{"formula": "amorphous In-Ga-Zn oxide (In:Ga:Zn = 5:1:6)", "case": "Zn atom (bonded to 4 O; 3.36 Å from the defect) at interstitial H (charge +1; as a hydroxyl; nearest metals Zn at 2.6 Å, Zn at 2.6 Å, In at 2.6 Å, Zn at 2.8 Å and Zn at 2.8 Å)", "xc": "r²SCAN", "remark": "such values missed their lab check; a learned potential made the glass; includes a lasting rearrangement of the glass", "quadrupole coupling C_Q of ⁶⁷Zn [MHz]": -14.0, "field-gradient asymmetry η": 0.59}
{"formula": "free pair of neutral krypton and niobium atoms", "case": "lowest electronic state found, relative to the separate atoms", "xc": "scalar-relativistic MP2", "remark": "not checked against measurements", "interaction energy (2.6 Å apart) [eV]": 0.081, "interaction energy (2.8 Å apart) [eV]": -0.037}
{"formula": "glassy InGaZnO4", "case": "reaction Zn-O + H2O → Zn-OH + H-O of one molecule with one Zn-O bond, at one 2.05 Å bond picked for a low transition state, with the attacked Zn bonded to 4 O, and the leaving O to 2 Ga and 2 Zn at angles of 99°, 113° and 126° to the bond, at the transition state", "xc": "r²SCAN+rVV10", "remark": "a learned potential made the glass; other bonds change too", "distance from the attacked Zn to the leaving O [Å]": 2.97, "distance from the attacked Zn to the molecule's O [Å]": 1.89, "distance from the molecule's O to the transferred H [Å]": 1.45, "distance from the leaving O to the transferred H [Å]": 1.04}
{"formula": "free pair of neutral yttrium and technetium atoms", "case": "lowest electronic state found, relative to the separate atoms", "xc": "scalar-relativistic ωB97M-V", "remark": "not checked against measurements", "interaction energy (0.7 Å apart) [eV]": 821.7, "interaction energy (0.8 Å apart) [eV]": 504.0, "interaction energy (0.9 Å apart) [eV]": 306.3, "interaction energy (1 Å apart) [eV]": 184.9, "interaction energy (1.1 Å apart) [eV]": 111.9, "interaction energy (1.2 Å apart) [eV]": 67.57}
{"formula": "TiO2 in the anatase structure with 1 Ti vacancy accompanying 2 Ti-site W per 8 formula units", "case": "lowest arrangement found, stress-free, space group P2, the ideal anatase cell's axes a ≤ b, single domain at 0 K and fixed strain", "xc": "r²SCAN+rVV10 with PBEsol's Born charges and ε∞", "remark": "this method missed its lab check; the cell is polar, so this may be a frozen ferroelectric's response", "lowest principal static permittivity": 17.6, "middle principal static permittivity": 43.1, "highest principal static permittivity": 60.2}
{"formula": "bare Ru(0001)", "case": "surface Ru atom (bonded to 9 Ru, and to N and Mo of the adsorbate; 0.2 Å above the adsorbate-free surface's top heavy atom; one of 3 alike) beside intact adsorbed Mo(NMe2)4, coverage 0.99 per nm²", "xc": "r²SCAN+rVV10", "shortest bond length Ru-Ru [Å]": 2.65, "longest bond length Ru-Ru [Å]": 2.86, "bond length Ru-N (to the adsorbate) [Å]": 2.13, "bond length Ru-Mo (to the adsorbate) [Å]": 2.58}
{"formula": "clean Si(001)-2×1", "case": "band of the Si-H stretch of SiH3 bonded to Si (mixed with the symmetric Si-H stretch of SiH2 bonded to Ge and Si; 3 modes per cell) at the reacting site after the step Si2H6(g) → Si2H5* + H* (at neighbouring atoms of two dimers in one row (bare Si and bare Ge)), 2.4 nm² cell", "xc": "rev-vdW-DF2", "remark": "not checked against measurements; the product may have lower forms", "infrared intensity (per cell, field normal to the surface) [km/mol]": 66}
{"formula": "(111)-oriented silver with a clean surface", "case": "etch step SF6(g) → 3 F (each on 2 Ag) + SF3 (near the surface, with no covalent bond to it), where the SF3 is held as a cation (SF6 breaking its S-F bond), 1.15 nm² cell", "xc": "RPBE//r²SCAN+rVV10", "remark": "not checked against measurements; a structure isn't fully relaxed", "activation barrier (from the adsorbed state) [eV]": 0.41, "transition-state energy (relative to the separated reactants) [eV]": 0.58, "reverse barrier [eV]": 1.33, "overall barrier (largest rise from any state to a later one) [eV]": 0.58}
{"formula": "amorphous Al2O3 surface with an OH density of 7.2 nm⁻²", "case": "reaction O-[C4H12NSi]* + Mo(NMe2)4 → O-Mo(NMe2)3* + [C4H12NSi]NMe2 (Mo(NMe2)4 = tetrakis(dimethylamido)molybdenum) at a full inhibitor layer of bis(dimethylamino)dimethylsilane (bound by SiMe2(NMe2)2 + H* → SiC4H12N* + C2H7N; 1.8 per nm²), less one molecule per cell,, 1.11 nm² cell", "xc": "HSE06-D3(BJ)//r²SCAN+rVV10", "remark": "not checked against measurements; one patch of a glass that a learned potential made; the slab has a lower form", "reaction energy (from the separated reactants to the adsorbed products) [eV]": 0.79, "reaction energy (from the separated reactants to the separated products) [eV]": 0.56}
{"formula": "Mo(110), with half a layer of O in threefold hollows (2×1)", "case": "C atom (bonded to H, N and C; one of 2 alike) of intact adsorbed pyridine, coverage 0.89 per nm²", "xc": "r²SCAN+rVV10", "bond length C-H [Å]": 1.09, "bond length C-N [Å]": 1.35, "bond length C-C [Å]": 1.38, "height above the adsorbate-free surface's top heavy atom [Å]": 1.6}
{"formula": "ZrF4(100) in the β phase", "case": "ligand transfer F* + Hacac → acac* + HF, which hands acac to a top Zr atom (originally bonded to 6 F), 1.54 nm² cell", "xc": "transition-state theory on RPBE//r²SCAN+rVV10", "remark": "r2SCAN+rVV10 missed its lab check on barriers; the products lie above the transition state", "log10 of the rate constant of crossing the barrier in s⁻¹ (from the adsorbed state, 150 °C)": 6.0, "log10 of the rate constant of crossing the barrier in s⁻¹ (from the adsorbed state, 250 °C)": 7.4, "log10 of the rate constant of crossing the barrier in s⁻¹ (from the adsorbed state, 350 °C)": 8.3}
{"formula": "monoclinic HfO2", "sg": "P21/c", "case": "Y on Hf's site next to a vacancy of O, charge 0, spin 1/2, on the O site with 3 Hf at a mean 2.08 Å, about C1 symmetry, nucleus: Y with 6 O at 2.14 to 2.29 Å, part of the defect, 4.03 Å from the atom with the most spin", "xc": "DD-PBE0 on HSE06 geometries", "net spin on the atom (in its Voronoi cell) [electrons]": 0.162}
{"formula": "AlFI2 adsorbed on the Al-terminated Al3Ti(110) surface", "xc": "optB88-vdW//rev-vdW-DF2", "remark": "the same calculation in rev-vdW-DF2 missed its lab check", "adsorption energy (negative if bound) [eV]": -2.38, "formation energy (against Al(s), HF(g), HI(g) and H2(g)) [eV]": -5.69}
{"formula": "Al(N(CH3)2)2(MeCp) adsorbed on Al/Sc-terminated Al3Sc(111)", "xc": "r²SCAN+rVV10//rev-vdW-DF2", "remark": "the same calculation in rev-vdW-DF2 missed its lab check", "adsorption energy (negative if bound) [eV]": -2.23, "formation energy (against Al(s), CH4(g), NH3(g) and H2(g)) [eV]": 8.79}
{"formula": "reactant-side complex in the gas-phase protolytic ligand exchange MoCl4 + CH3CH(CH3)OH → Mo(CH3CH(CH3)O)Cl3 + HCl", "case": "triplet", "xc": "PBE0-D3(BJ)//ωB97X-D3(BJ)", "remark": "not checked against measurements", "enthalpy at 298 K relative to the separated reactants [kJ/mol]": -78.4}
{"formula": "an adlayer of atomic Mo on Mo/N-terminated β-Mo2N(001)", "case": "1.08 nm² cell", "xc": "rev-vdW-DF2", "remark": "not checked against measurements; at best metastable in rev-vdW-DF2", "mean formation energy per adsorbate (20.4 per nm², against Mo(s)) [eV]": 0.54}
{"formula": "α-cristobalite SiO2(101) with 4.9 single silanols per nm²", "case": "Hf atom (in C7H10HfN; bonded to N and 6 C, and to 2 O of the surface) of the adsorbed product of the step O-Hf(C5H5)(NMe2)2* → O-Hf(C5H5)(NMeCH2)* + HNMe2 (earlier: HfCp(NMe2)3 binds at O-H and loses NMe2 as HNMe2), coverage 0.61 per nm²", "xc": "r²SCAN+rVV10", "remark": "the product may have lower forms", "bond length Hf-N [Å]": 2.06, "shortest bond length Hf-C [Å]": 2.18, "longest bond length Hf-C [Å]": 2.54, "shortest bond length Hf-O (to the surface) [Å]": 1.97, "longest bond length Hf-O (to the surface) [Å]": 2.35, "height above the adsorbate-free surface's top heavy atom [Å]": 1.3}
{"formula": "protolytic elimination of HCl from SiCl(CH3)3 + HI to form SiI(CH3)3 in the gas phase", "xc": "transition-state theory with Eckart tunneling on ωB97M-V//ωB97X-D3(BJ)", "remark": "this method missed its lab check on rates", "log10 of the reaction probability per collision (100 °C, high-pressure limit)": -25.7, "log10 of the reaction probability per collision (200 °C, high-pressure limit)": -21.0, "log10 of the reaction probability per collision (300 °C, high-pressure limit)": -18.0, "log10 of the reaction probability per collision (400 °C, high-pressure limit)": -15.8}
{"formula": "a Ga dangling bond (backed by two As and one O) near the interface of Al2O3 on cation-terminated In0.5Ga0.5As(001)", "case": "0.5 Å into the In0.5Ga0.5As from interface 2, the lower cation-terminated (001) face of In0.5Ga0.5As against Al2O3, total charge 0, reaction: Ga• + H2O → Ga-OH + H", "xc": "HSE06 + transition-state theory with a kT/h prefactor", "remark": "one path at one site in one model; the released atom ends up bonded, not free; the products have a lower arrangement; not checked against measurements", "log10 of the zero-point-corrected reverse rate per second (at 125 °C)": 9.8, "log10 of the zero-point-corrected reverse rate per second (at 400 °C)": 11.3}
{"formula": "gas-phase reaction IrI → Ir + I", "xc": "PBE0-D3(BJ)", "remark": "not checked against measurements; spin-orbit coupling is treated only roughly", "bond dissociation enthalpy at 298 K [kJ/mol]": 256.5, "reaction entropy at 298 K and 1 bar [J/(mol K)]": 100}
{"formula": "formation of W(N(CH3)2)F5 and Al(N(CH3)2)2F from WF6 and Al(N(CH3)2)3 via gas-phase ligand exchange", "xc": "ωB97X-D3(BJ)", "transition-state entropy at 298 K and 1 bar (relative to the separated reactants, singlet path, step 1 of 2) [J/(mol K)]": -164.9, "zero-point contribution to the transition-state enthalpy (relative to the separated reactants, singlet path, step 1 of 2) [kJ/mol]": 3.0}
{"formula": "Pca2_1 ZrO2 (101) slab in vacuum (8 cation layers)", "case": "polar axis c, 1×2 cell, with 3 × (F⁻ added on the positive face and O replaced by F on the negative face) per 74 Å² cell", "xc": "r²SCAN+rVV10", "remark": "not checked against measurements", "change from the bulk in the spacing between cation layers 7 and 8 (counted from the polarization's positive face) [%]": -7.9}
{"formula": "amorphous MoO3 with 4.1 × 10¹⁴ OH/cm² (model of Mo native oxide)", "case": "reaction O-H* + HfCp(OMe)3 → O-Hf(OMe)3* + CpH (HfCp(OMe)3 = (cyclopentadienyl)trimethoxohafnium), 1.46 nm² cell", "xc": "HSE06-D3(BJ)//r²SCAN+rVV10", "remark": "r2SCAN+rVV10 missed its lab check on barriers; includes a rearrangement of the surface; one patch of a glass that a learned potential made", "activation barrier (from the adsorbed state) [eV]": 1.13}
{"formula": "the gas-phase dissociation POBr2 → POBr + Br", "xc": "r²SCAN-D4//ωB97X-D3(BJ)", "remark": "not checked against measurements", "bond dissociation energy at 0 K [eV]": 1.43}
{"formula": "Lu4PdGa12", "sg": "Im-3m", "case": "r2SCAN structure", "xc": "HSE", "mean Fermi velocity [×10⁵ m/s]": 8.10}
{"formula": "first TS on the Si–O cleavage pathway for attack of HF together with H3O⁺ on the SiO2 model cluster Si(OSiH3)2(OCH3)-OSiH3 in water", "case": "3 further explicit waters, etchant at 1 mol/L, its parts already together, associative path; at this point: Si-F forms and 3 H transfers", "xc": "B3LYP-D4/C-PCM", "Si-O distance (bond to the leaving group) [Å]": 1.602, "magnitude of the imaginary frequency [cm-1]": 242, "Si-F distance (forming bond) [Å]": 2.313, "angle between the forming bond and the bond to the leaving group [degrees]": 83}
{"formula": "amorphous LaAlO3", "case": "reaction La-O + H2O → La-OH + H-O of one molecule with one La-O bond, at one 2.5 Å bond picked as typical, with the attacked La bonded to 8 O, and the leaving O to 1 Al and 3 La at angles of 92°, 98° and 104° to the bond", "xc": "rev-vdW-DF2 on r²SCAN+rVV10 geometries", "remark": "barely checked against measurements; a learned potential made the glass; other bonds change too; probably about 0.2 eV too low, to judge by coupled cluster on molecules; the search is unsure in glasses with a metal; the attacked bond doesn't fully break; a higher saddle may lie on the way", "transition-state energy (relative to the free gas and the empty glass) [eV]": 0.55}
{"formula": "SiHF3 adsorbed on Ru/Si-terminated CsCl-type RuSi(110)", "xc": "optB88-vdW//rev-vdW-DF2", "remark": "the same calculation in rev-vdW-DF2 missed its lab check; a pose with a barely broken bond is lower; some starts fell apart, so it may be short-lived", "adsorption energy (negative if bound) [eV]": -0.27, "formation energy (against HF(g), SiH4(g) and H2(g)) [eV]": -4.34}
{"formula": "amorphous ternary oxide containing indium and gallium in a mole ratio of 1 to 1", "case": "In atom (bonded to 5 O; 3.73 Å from the defect) at an O vacancy (charge 0; the missing O was bonded to 2 In and 1 Ga; nearest metals In at 1.6 Å, In at 1.8 Å, Ga at 2.2 Å, Ga at 3.6 Å and Ga at 3.7 Å)", "xc": "r²SCAN", "remark": "not checked against measurements; a learned potential made the glass; with the core hole its sign may differ", "initial-state In 1s binding-energy shift (relative to its element's mean in the defect-free film) [eV]": 0.05, "initial-state In 1s binding-energy shift (relative to the same atom without the defect) [eV]": -0.02}
{"formula": "clean (110) facet of W", "case": "reaction [C5H14NSi]* + AlEt3 → Et* + [C5H14NSi]AlEt2* (AlEt3 = triethylaluminium) at a full inhibitor layer of (dimethylamino)trimethylsilane (bound by SiMe3(NMe2) → SiC5H14N* + ½ H2; 2.0 per nm²), 1.48 nm² cell, gas at 10 Pa", "xc": "transition-state theory on optB88-vdW//r²SCAN+rVV10", "remark": "not checked against measurements; the product can fall back, so it assumes a further step that takes 1 s; with estimated vibrations", "log10 of the net rate per site in s⁻¹, ignoring competing reactions (150 °C)": -17.3, "log10 of the net rate per site in s⁻¹, ignoring competing reactions (250 °C)": -16.8, "log10 of the net rate per site in s⁻¹, ignoring competing reactions (350 °C)": -16.6}
{"formula": "Ni on S's site in free-standing monolayer 2H-WS2", "xc": "r²SCAN+rVV10", "remark": "a lower bound, as the guest's own compounds aren't counted; not checked against measurements", "formation energy when neutral (W-rich, with Ni from fcc Ni) [eV]": 2.43, "formation energy when neutral (S-rich, with Ni from fcc Ni) [eV]": 3.70}
{"formula": "the gas-phase dissociation TeO(OH)2 → TeO(OH) + OH", "xc": "ωB97M-V//ωB97X-D3(BJ)", "remark": "not checked against measurements", "bond dissociation energy at 0 K [eV]": 3.15}